| Compound | Space group | System | Functional | Remark | Total hydrogen spin population [electrons] | Total magnesium spin population [electrons] | Total oxygen spin population [electrons] |
|---|---|---|---|---|---|---|---|
| MgO | Fm-3m | interstitial H next to interstitial H, charge -1, spin 1/2, about D2h symmetry | r2SCAN on HSE06 geometries | this charge is never the stable one | 0.66 | 0.07 | 0.27 |